1. O vacancy with added H and F near the a-SiO2/a-InGaZnO4 interface, within non-crystalline InGaZnO4, 1.3 Å from interface no. 1: r2SCAN (remark: one site in one model; shallow levels aren't counted) stable defect charge from VBM to CBM of amorphous InGaZnO4 2 e